optB88-vdW predicts that Hf2VC3 [#71] (remark: doubtful: it includes the strain energy of another functional's geometry) has a ΔE_mix vs. Fm-3m HfC and Fm-3m VC of 108 meV/atom.
PBE gives HfV2C3 [#71] (remark: doubtful: it includes the strain energy of another functional's geometry) a ΔE_mix vs. Fm-3m HfC and Fm-3m VC of 116.5 meV/atom.